C4H8Cl3GaO in P21/m
functional: r2SCAN+rVV10
formation energy per atom: -0.56 eV atom⁻¹

BiI2Br in C2/m
functional: r2SCAN+rVV10
formation energy per atom: -0.61 eV atom⁻¹

perovskite PbRuO3 in Pnma
functional: DFT-r2SCAN
formation energy per atom: -1.13 eV atom⁻¹

Ba2Pd2Ag in Immm
functional: DFT-r2SCAN
formation energy per atom: -0.50 eV atom⁻¹

half-Heusler MgNiSb in F-43m
functional: DFT-r2SCAN
formation energy per atom: -0.44 eV atom⁻¹

ZrPd5Au6 in Immm
functional: DFT-r2SCAN
formation energy per atom: -0.31 eV atom⁻¹

Pd5GeAs in P4/mmm
functional: DFT-r2SCAN
formation energy per atom: -0.38 eV atom⁻¹

Na2CeNp2S6 in C2/m
functional: r2SCAN+rVV10
formation energy per atom: -1.92 eV atom⁻¹

RbMg4Tl5 in P4/mmm
functional: DFT-r2SCAN
formation energy per atom: -0.07 eV atom⁻¹

KMgScS3 in P21/m
functional: r2SCAN+rVV10
formation energy per atom: -1.83 eV atom⁻¹

Ca5Cu2Sn5 in Immm
functional: DFT-r2SCAN
formation energy per atom: -0.55 eV atom⁻¹

SrPtH3 in C2/c
functional: DFT-r2SCAN
formation energy per atom: -0.66 eV atom⁻¹

Sc8FeCo2 in C2/m
functional: DFT-r2SCAN
formation energy per atom: -0.05 eV atom⁻¹

Na2NpI8 in C2/m
functional: r2SCAN+rVV10
formation energy per atom: -0.93 eV atom⁻¹

C7H5BrN2S in P-1
functional: r2SCAN+rVV10
formation energy per atom: 0.09 eV atom⁻¹

Sc4Pd3Zn2 in C2/m
functional: DFT-r2SCAN
formation energy per atom: -0.65 eV atom⁻¹

BaAg2Zn in R3m
functional: DFT-r2SCAN
formation energy per atom: -0.20 eV atom⁻¹

Fe3Pd6Cu2 in C2/m
functional: DFT-r2SCAN
formation energy per atom: -0.11 eV atom⁻¹

Ni5Pt7 in Cmmm
functional: DFT-r2SCAN
formation energy per atom: -0.08 eV atom⁻¹

YIn2Bi in P4/mmm
functional: r2SCAN+rVV10
formation energy per atom: -0.48 eV atom⁻¹

C7H14ClNO2 in P21/m
functional: r2SCAN+rVV10
formation energy per atom: -0.41 eV atom⁻¹

Tl2BaPuCl8 in P2/m
functional: r2SCAN+rVV10
formation energy per atom: -2.03 eV atom⁻¹

Ba3CaNp2O9 in C2/m
functional: DFT-r2SCAN
formation energy per atom: -3.31 eV atom⁻¹

Pa2SnS6 in C2/c
functional: r2SCAN+rVV10
formation energy per atom: -1.41 eV atom⁻¹